Relaxed structures from a DFT study of aniline adsorbed on fluorinated α-Al2O3(0001), with 5.1 terminal F and 5.1 bridging F per nm²

They can include metastable forms and reference structures, such as a clean host or a free molecule. Learned potentials proposed many of the starting structures, and made any amorphous part.

A slab (Al56C6F28H7NO70), relaxed in r2SCAN+rVV10 with the first 42 atoms held:
168
Lattice="12.5758 0 0 -6.2879 10.891 0 0 0 32" pbc="T T F"
F 8.126 1.446 5.001
F 3.639 3.002 5.001
F -0.848 4.56 5
F 7.23 6.113 5.001
F 2.74 7.672 5
F -1.755 9.225 5
F 6.331 10.783 5
Al 0.031 0.167 6.603
Al 8.114 1.724 6.604
Al 3.624 3.28 6.603
Al -0.867 4.836 6.604
Al 7.217 6.391 6.604
Al 2.726 7.947 6.604
Al -1.766 9.503 6.603
F 8.436 0.029 7.319
F 3.944 1.585 7.319
F -0.547 3.14 7.318
F 7.538 4.697 7.318
F 3.046 6.253 7.318
F -1.444 7.808 7.318
F 6.639 9.364 7.318
O 11.106 0.622 7.385
O 1.325 1.072 7.357
O 6.614 2.178 7.385
O 9.409 2.628 7.357
O 2.123 3.734 7.385
O 4.918 4.184 7.357
O -2.368 5.29 7.385
O 0.427 5.74 7.357
O 5.716 6.846 7.385
O -4.065 7.295 7.357
O 1.225 8.402 7.385
O 4.02 8.852 7.357
O -3.267 9.957 7.385
O -0.472 10.407 7.357
Al 5.508 1.033 8.221
Al 1.017 2.589 8.221
Al 9.102 4.145 8.221
Al 4.61 5.701 8.221
Al 0.118 7.257 8.221
Al -4.372 8.813 8.221
Al 3.712 10.369 8.221
Al 2.664 0.47 8.541
Al 10.748 2.028 8.542
Al 6.258 3.584 8.543
Al 1.761 5.136 8.546
Al -2.728 6.692 8.544
Al 5.359 8.249 8.54
Al 0.865 9.803 8.542
O 4.292 0.109 9.467
O 6.815 0.525 9.489
O 9.613 0.899 9.467
O -0.204 1.666 9.472
O 2.322 2.081 9.488
O 5.121 2.455 9.466
O 7.883 3.219 9.466
O 10.408 3.633 9.489
O 0.622 4.01 9.475
O 3.391 4.776 9.469
O 5.915 5.196 9.486
O 8.713 5.565 9.464
O -1.1 6.334 9.47
O 1.423 6.746 9.488
O 4.221 7.124 9.467
O 6.979 7.897 9.457
O -3.064 8.31 9.479
O -0.269 8.678 9.47
O 2.493 9.443 9.469
O 5.015 9.863 9.491
O -4.761 10.239 9.467
Al 0.015 0.012 10.295
Al 8.104 1.568 10.287
Al 3.61 3.12 10.291
Al -0.892 4.68 10.312
Al 7.204 6.241 10.297
Al 2.709 7.784 10.289
Al -1.782 9.34 10.296
Al 5.378 1.03 10.816
Al 0.878 2.59 10.824
Al 8.969 4.144 10.83
Al 4.487 5.692 10.822
Al -0.024 7.246 10.827
Al -4.505 8.816 10.812
Al 3.585 10.363 10.816
O 8.359 0.131 11.648
O 11.15 0.514 11.641
O 3.87 1.693 11.647
O 6.662 2.069 11.632
O 2.169 3.624 11.63
O 7.452 4.799 11.636
O -2.305 5.172 11.619
O 5.766 6.734 11.63
O 8.281 7.178 11.609
O 1.272 8.286 11.629
O 6.558 9.48 11.648
O -3.217 9.856 11.626
O -0.691 10.262 11.649
O 1.1 0.932 11.653
O 9.185 2.482 11.656
O -0.63 3.246 11.678
O 4.699 4.036 11.652
O 0.205 5.593 11.659
O 2.969 6.357 11.651
O -1.532 7.913 11.661
O 3.799 8.707 11.655
Al 2.734 0.568 12.572
Al 10.806 2.131 12.597
Al 6.345 3.686 12.594
Al 1.825 5.231 12.575
Al -2.697 6.779 12.606
Al 5.437 8.338 12.568
Al 0.931 9.894 12.564
Al 12.466 0.006 12.888
Al 7.963 1.558 12.871
Al 3.485 3.119 12.879
Al -1.052 4.667 12.921
Al 7.102 6.222 12.899
Al 2.584 7.769 12.879
Al -1.914 9.337 12.888
F 8.688 5.783 13.625
O 6.875 0.402 13.73
O 2.379 1.973 13.718
O 5.967 5.086 13.731
O 1.48 6.638 13.739
O -3.017 8.224 13.745
O 5.075 9.746 13.742
F 9.54 0.993 13.79
O -0.427 1.511 13.785
F 5.04 2.563 13.815
O 7.661 3.036 13.798
O 10.427 3.525 13.789
F 0.54 4.114 13.833
O 3.17 4.628 13.762
O -1.314 6.193 13.774
F 4.144 7.232 13.811
O 6.76 7.747 13.756
F -0.342 8.788 13.816
O 2.267 9.279 13.763
F -4.837 10.348 13.805
O -2.209 10.86 13.765
Al 5.377 0.876 14.495
Al 0.885 2.423 14.5
Al 4.469 5.536 14.504
Al -0.023 7.095 14.505
Al -4.524 8.642 14.517
Al 3.562 10.192 14.462
Al 8.957 3.736 14.792
F 8.404 4.919 15.834
F 5.465 1.144 16.108
F 0.981 2.615 16.116
F 4.424 5.792 16.117
F -0.033 7.323 16.126
F -4.569 8.944 16.122
F 3.473 10.563 16.067
H 9.331 1.54 16.211
N 9.289 2.551 16.355
H -2.127 5 16.674
H 8.448 2.705 16.916
C 10.452 2.905 17.198
C -1.649 4.21 17.239
H 10.66 0.895 17.925
C 11.036 1.91 17.971
C -0.577 4.516 18.07
H -0.208 5.533 18.094
C -0.472 2.229 18.798
C 0.008 3.53 18.852
H -0.012 1.451 19.394
H 0.847 3.773 19.491

A slab (Al56C6F28H7NO70), relaxed in r2SCAN+rVV10 with the first 42 atoms held:
168
Lattice="12.5758 0 0 -6.2879 10.891 0 0 0 32" pbc="T T F"
F 8.126 1.446 5.001
F 3.639 3.002 5.001
F -0.848 4.56 5
F 7.23 6.113 5.001
F 2.74 7.672 5
F -1.755 9.225 5
F 6.331 10.783 5
Al 0.031 0.167 6.603
Al 8.114 1.724 6.604
Al 3.624 3.28 6.603
Al -0.867 4.836 6.604
Al 7.217 6.391 6.604
Al 2.726 7.947 6.604
Al -1.766 9.503 6.603
F 8.436 0.029 7.319
F 3.944 1.585 7.319
F -0.547 3.14 7.318
F 7.538 4.697 7.318
F 3.046 6.253 7.318
F -1.444 7.808 7.318
F 6.639 9.364 7.318
O 11.106 0.622 7.385
O 1.325 1.072 7.357
O 6.614 2.178 7.385
O 9.409 2.628 7.357
O 2.123 3.734 7.385
O 4.918 4.184 7.357
O -2.368 5.29 7.385
O 0.427 5.74 7.357
O 5.716 6.846 7.385
O -4.065 7.295 7.357
O 1.225 8.402 7.385
O 4.02 8.852 7.357
O -3.267 9.957 7.385
O -0.472 10.407 7.357
Al 5.508 1.033 8.221
Al 1.017 2.589 8.221
Al 9.102 4.145 8.221
Al 4.61 5.701 8.221
Al 0.118 7.257 8.221
Al -4.372 8.813 8.221
Al 3.712 10.369 8.221
Al 2.665 0.471 8.54
Al 10.748 2.029 8.542
Al 6.258 3.584 8.542
Al 1.76 5.135 8.547
Al -2.727 6.692 8.545
Al 5.359 8.249 8.539
Al 0.865 9.803 8.542
O 4.292 0.11 9.468
O 6.815 0.525 9.487
O 9.614 0.899 9.467
O -0.204 1.666 9.473
O 2.322 2.081 9.488
O 5.12 2.456 9.466
O 7.884 3.218 9.465
O 10.409 3.633 9.492
O 0.621 4.009 9.476
O 3.39 4.776 9.469
O 5.914 5.197 9.485
O 8.714 5.565 9.464
O -1.102 6.333 9.472
O 1.423 6.746 9.487
O 4.22 7.124 9.466
O 6.979 7.898 9.455
O -3.064 8.312 9.479
O -0.27 8.678 9.47
O 2.493 9.443 9.468
O 5.015 9.863 9.49
O -4.76 10.24 9.467
Al 0.017 0.011 10.293
Al 8.104 1.567 10.284
Al 3.609 3.121 10.29
Al -0.892 4.679 10.32
Al 7.206 6.243 10.295
Al 2.707 7.784 10.289
Al -1.781 9.341 10.297
Al 5.378 1.031 10.815
Al 0.877 2.589 10.824
Al 8.968 4.144 10.831
Al 4.485 5.694 10.819
Al -0.027 7.244 10.829
Al -4.5 8.817 10.811
Al 3.585 10.362 10.815
O 8.359 0.133 11.644
O 11.153 0.512 11.64
O 3.87 1.694 11.65
O 6.661 2.071 11.628
O 2.167 3.624 11.631
O 7.449 4.804 11.629
O -2.31 5.165 11.632
O 5.764 6.736 11.628
O 8.281 7.181 11.606
O 1.272 8.286 11.626
O 6.562 9.481 11.644
O -3.214 9.86 11.63
O -0.691 10.265 11.65
O 1.103 0.934 11.654
O 9.187 2.482 11.657
O -0.631 3.243 11.686
O 4.697 4.038 11.651
O 0.202 5.591 11.658
O 2.969 6.357 11.65
O -1.534 7.914 11.662
O 3.8 8.707 11.653
Al 2.736 0.569 12.577
Al 10.809 2.119 12.598
Al 6.345 3.694 12.586
Al 1.82 5.233 12.573
Al -2.699 6.778 12.618
Al 5.439 8.339 12.562
Al 0.933 9.895 12.563
Al 12.473 0.001 12.885
Al 7.964 1.566 12.864
Al 3.484 3.123 12.878
Al -1.064 4.658 12.937
Al 7.102 6.227 12.894
Al 2.581 7.768 12.879
Al -1.91 9.339 12.89
F 8.672 5.797 13.627
O 6.885 0.408 13.727
O 2.383 1.975 13.728
O 5.967 5.09 13.729
O 1.476 6.637 13.735
O -3.014 8.229 13.749
O 5.081 9.743 13.736
F 9.541 0.984 13.781
O -0.419 1.501 13.787
F 5.039 2.57 13.81
O 7.659 3.055 13.785
O 10.435 3.491 13.815
F 0.539 4.112 13.837
O 3.167 4.629 13.761
O -1.312 6.192 13.776
F 4.14 7.232 13.816
O 6.759 7.751 13.753
F -0.337 8.795 13.803
O 2.268 9.279 13.761
F -4.829 10.349 13.799
O -2.2 10.864 13.773
Al 5.388 0.887 14.487
Al 0.885 2.425 14.499
Al 4.467 5.538 14.5
Al -0.024 7.099 14.51
Al -4.523 8.638 14.52
Al 3.57 10.182 14.458
Al 8.967 3.68 14.82
F 8.745 4.944 15.869
F 5.551 1.217 16.089
H 9.105 1.382 16.129
F 0.927 2.625 16.122
F 4.449 5.764 16.118
F 0 7.388 16.117
F -4.583 8.962 16.119
F 3.505 10.559 16.062
N 8.833 2.351 16.31
H 7.834 2.309 16.523
H 11.357 1.785 16.892
C 9.553 2.771 17.514
C 10.882 2.405 17.642
H 7.887 3.847 18.337
C 8.921 3.55 18.468
C -0.975 2.84 18.748
H 0.068 2.566 18.84
C 9.645 3.971 19.575
C -1.593 3.622 19.715
H 9.161 4.585 20.324
H -1.032 3.962 20.575

A slab (Al56C6F28H7NO70), relaxed in r2SCAN+rVV10 with the first 42 atoms held:
168
Lattice="12.5758 0 0 -6.2879 10.891 0 0 0 32" pbc="T T F"
F 8.126 1.446 5.001
F 3.639 3.002 5.001
F -0.848 4.56 5
F 7.23 6.113 5.001
F 2.74 7.672 5
F -1.755 9.225 5
F 6.331 10.783 5
Al 0.031 0.167 6.603
Al 8.114 1.724 6.604
Al 3.624 3.28 6.603
Al -0.867 4.836 6.604
Al 7.217 6.391 6.604
Al 2.726 7.947 6.604
Al -1.766 9.503 6.603
F 8.436 0.029 7.319
F 3.944 1.585 7.319
F -0.547 3.14 7.318
F 7.538 4.697 7.318
F 3.046 6.253 7.318
F -1.444 7.808 7.318
F 6.639 9.364 7.318
O 11.106 0.622 7.385
O 1.325 1.072 7.357
O 6.614 2.178 7.385
O 9.409 2.628 7.357
O 2.123 3.734 7.385
O 4.918 4.184 7.357
O -2.368 5.29 7.385
O 0.427 5.74 7.357
O 5.716 6.846 7.385
O -4.065 7.295 7.357
O 1.225 8.402 7.385
O 4.02 8.852 7.357
O -3.267 9.957 7.385
O -0.472 10.407 7.357
Al 5.508 1.033 8.221
Al 1.017 2.589 8.221
Al 9.102 4.145 8.221
Al 4.61 5.701 8.221
Al 0.118 7.257 8.221
Al -4.372 8.813 8.221
Al 3.712 10.369 8.221
Al 2.665 0.471 8.54
Al 10.747 2.028 8.541
Al 6.258 3.583 8.544
Al 1.762 5.136 8.545
Al -2.727 6.693 8.543
Al 5.358 8.248 8.539
Al 0.865 9.804 8.544
O 4.292 0.112 9.467
O 6.815 0.528 9.493
O 9.611 0.899 9.469
O -0.202 1.665 9.469
O 2.324 2.082 9.489
O 5.123 2.457 9.472
O 7.883 3.217 9.469
O 10.408 3.633 9.488
O 0.626 4.01 9.471
O 3.391 4.776 9.472
O 5.914 5.196 9.485
O 8.714 5.565 9.463
O -1.1 6.333 9.469
O 1.423 6.747 9.488
O 4.219 7.124 9.467
O 6.978 7.896 9.455
O -3.064 8.31 9.477
O -0.27 8.679 9.47
O 2.491 9.444 9.471
O 5.013 9.861 9.489
O -4.762 10.239 9.463
Al 0.015 0.01 10.288
Al 8.105 1.568 10.297
Al 3.611 3.122 10.298
Al -0.889 4.678 10.307
Al 7.205 6.24 10.291
Al 2.707 7.784 10.292
Al -1.783 9.343 10.293
Al 5.38 1.033 10.822
Al 0.885 2.589 10.819
Al 8.967 4.145 10.83
Al 4.484 5.692 10.822
Al -0.026 7.248 10.829
Al -4.503 8.814 10.807
Al 3.579 10.363 10.817
O 11.152 0.51 11.631
O 1.104 0.932 11.65
O 6.663 2.075 11.65
O 2.173 3.623 11.634
O 7.447 4.803 11.63
O -2.308 5.168 11.623
O 5.761 6.735 11.629
O 8.279 7.176 11.606
O 1.27 8.29 11.633
O 6.56 9.479 11.64
O -3.219 9.855 11.616
O -0.69 10.266 11.649
O 8.358 0.137 11.659
O 3.869 1.697 11.655
O 9.187 2.483 11.658
O -0.622 3.245 11.663
O 4.701 4.04 11.662
O 0.206 5.593 11.653
O 2.969 6.358 11.655
O -1.537 7.912 11.658
O 3.796 8.707 11.656
Al 2.73 0.568 12.572
Al 10.819 2.123 12.575
Al 6.351 3.695 12.602
Al 1.823 5.233 12.577
Al -2.7 6.772 12.614
Al 5.436 8.339 12.56
Al 0.927 9.903 12.576
Al 7.966 1.575 12.894
Al 3.485 3.119 12.89
Al -1.044 4.667 12.912
Al 7.097 6.23 12.886
Al 2.577 7.773 12.884
Al -1.919 9.332 12.878
Al 6.183 10.888 12.878
F 8.66 5.782 13.628
O 6.87 0.419 13.748
O 2.373 1.977 13.741
O 5.975 5.093 13.74
O 1.475 6.639 13.738
O -3.019 8.222 13.742
O 5.076 9.742 13.728
O -2.222 10.855 13.741
F 9.537 0.99 13.796
O -0.423 1.497 13.768
F 5.045 2.564 13.832
O 7.692 3.078 13.813
O 10.471 3.493 13.776
F 0.553 4.118 13.813
O 3.17 4.629 13.771
O -1.309 6.193 13.763
F 4.136 7.23 13.826
O 6.756 7.75 13.751
F -0.344 8.797 13.805
O 2.267 9.285 13.773
F -4.837 10.344 13.799
Al 5.351 0.862 14.499
Al 0.863 2.426 14.497
Al 4.47 5.538 14.504
Al -0.029 7.101 14.508
Al -4.524 8.639 14.515
Al 3.573 10.193 14.461
Al 9.035 3.731 14.797
F 9.125 5.024 15.847
F 5.262 1.026 16.118
F 0.76 2.671 16.113
F 4.481 5.752 16.127
F 0.001 7.376 16.117
F -4.59 8.935 16.119
F 3.578 10.567 16.069
H 9.526 1.553 16.215
N 9.177 2.503 16.359
H 7.213 4.352 16.741
H 9.908 2.971 16.901
C 7.987 2.398 17.23
C 7.071 3.438 17.303
H 8.546 0.443 17.923
C 7.825 1.249 17.992
C 5.978 3.321 18.154
H 5.264 4.132 18.204
C 6.729 1.143 18.839
C 5.808 2.178 18.923
H 6.596 0.243 19.425
H 4.951 2.088 19.579

A slab (Al56C6F28H7NO70), relaxed in r2SCAN+rVV10 with the first 42 atoms held:
168
Lattice="12.5758 0 0 -6.2879 10.891 0 0 0 32" pbc="T T F"
F 8.126 1.446 5.001
F 3.639 3.002 5.001
F -0.848 4.56 5
F 7.23 6.113 5.001
F 2.74 7.672 5
F -1.755 9.225 5
F 6.331 10.783 5
Al 0.031 0.167 6.603
Al 8.114 1.724 6.604
Al 3.624 3.28 6.603
Al -0.867 4.836 6.604
Al 7.217 6.391 6.604
Al 2.726 7.947 6.604
Al -1.766 9.503 6.603
F 8.436 0.029 7.319
F 3.944 1.585 7.319
F -0.547 3.14 7.318
F 7.538 4.697 7.318
F 3.046 6.253 7.318
F -1.444 7.808 7.318
F 6.639 9.364 7.318
O 11.106 0.622 7.385
O 1.325 1.072 7.357
O 6.614 2.178 7.385
O 9.409 2.628 7.357
O 2.123 3.734 7.385
O 4.918 4.184 7.357
O -2.368 5.29 7.385
O 0.427 5.74 7.357
O 5.716 6.846 7.385
O -4.065 7.295 7.357
O 1.225 8.402 7.385
O 4.02 8.852 7.357
O -3.267 9.957 7.385
O -0.472 10.407 7.357
Al 5.508 1.033 8.221
Al 1.017 2.589 8.221
Al 9.102 4.145 8.221
Al 4.61 5.701 8.221
Al 0.118 7.257 8.221
Al -4.372 8.813 8.221
Al 3.712 10.369 8.221
Al 2.665 0.471 8.54
Al 10.748 2.029 8.542
Al 6.258 3.584 8.542
Al 1.76 5.135 8.547
Al -2.727 6.692 8.544
Al 5.359 8.249 8.539
Al 0.865 9.803 8.542
O 4.292 0.11 9.468
O 6.815 0.525 9.487
O 9.614 0.899 9.467
O -0.204 1.666 9.473
O 2.322 2.081 9.487
O 5.121 2.456 9.466
O 7.884 3.218 9.466
O 10.409 3.633 9.491
O 0.621 4.009 9.476
O 3.39 4.776 9.468
O 5.915 5.197 9.485
O 8.715 5.565 9.464
O -1.102 6.333 9.472
O 1.423 6.746 9.487
O 4.22 7.124 9.466
O 6.979 7.898 9.455
O -3.064 8.312 9.479
O -0.27 8.678 9.47
O 2.493 9.444 9.468
O 5.015 9.863 9.49
O -4.76 10.24 9.467
Al 0.016 0.011 10.293
Al 8.104 1.567 10.284
Al 3.609 3.121 10.29
Al -0.892 4.679 10.319
Al 7.206 6.243 10.295
Al 2.707 7.784 10.288
Al -1.781 9.341 10.297
Al 5.378 1.031 10.815
Al 0.877 2.589 10.824
Al 8.968 4.145 10.831
Al 4.486 5.694 10.819
Al -0.027 7.245 10.829
Al -4.5 8.817 10.811
Al 3.585 10.363 10.815
O 8.36 0.133 11.644
O 11.153 0.512 11.64
O 3.87 1.694 11.649
O 6.661 2.071 11.628
O 2.168 3.624 11.63
O 7.449 4.804 11.629
O -2.309 5.165 11.631
O 2.969 6.357 11.65
O 5.765 6.736 11.628
O 8.281 7.181 11.606
O 1.272 8.286 11.626
O 6.561 9.481 11.644
O -3.214 9.859 11.629
O -0.69 10.265 11.649
O 1.103 0.934 11.654
O 9.187 2.482 11.658
O -0.631 3.243 11.685
O 4.698 4.038 11.651
O 0.203 5.591 11.658
O -1.534 7.914 11.662
O 3.8 8.707 11.653
Al 2.736 0.569 12.575
Al 10.809 2.12 12.599
Al 6.345 3.693 12.586
Al 1.82 5.233 12.573
Al -2.699 6.778 12.617
Al 5.439 8.339 12.562
Al 0.933 9.895 12.563
Al 12.473 0.002 12.885
Al 7.964 1.566 12.865
Al 3.485 3.123 12.877
Al -1.063 4.659 12.936
Al 7.102 6.227 12.894
Al 2.581 7.768 12.878
Al -1.91 9.339 12.889
F 8.673 5.797 13.626
O 6.884 0.408 13.727
O 2.384 1.975 13.726
O 5.968 5.09 13.729
O 1.476 6.637 13.735
O -3.014 8.229 13.748
O 5.08 9.743 13.736
F 9.542 0.985 13.782
O -0.418 1.502 13.788
F 5.04 2.569 13.81
O 7.66 3.054 13.786
O 10.436 3.493 13.815
F 0.539 4.112 13.836
O 3.167 4.629 13.761
O -1.311 6.192 13.776
F 4.14 7.232 13.816
O 6.76 7.751 13.753
F -0.337 8.795 13.803
O 2.268 9.279 13.76
F -4.829 10.349 13.799
O -2.201 10.864 13.773
Al 5.387 0.887 14.488
Al 0.887 2.425 14.498
Al 4.468 5.538 14.5
Al -0.023 7.099 14.509
Al -4.522 8.638 14.519
Al 3.57 10.182 14.458
Al 8.967 3.684 14.819
F 8.729 4.947 15.866
F 5.544 1.213 16.09
H 9.104 1.388 16.134
F 0.94 2.625 16.121
F 4.449 5.765 16.118
F 0 7.388 16.117
F -4.583 8.962 16.119
F 3.5 10.557 16.062
N 8.853 2.363 16.317
H 7.858 2.339 16.554
H 11.358 1.699 16.879
C 9.608 2.775 17.502
C 10.921 2.355 17.622
H 8.002 3.94 18.324
C 9.023 3.6 18.449
C -0.903 2.779 18.711
H 0.128 2.463 18.795
C 9.779 4.011 19.538
C -1.474 3.605 19.669
H 9.331 4.659 20.28
H -0.887 3.937 20.516
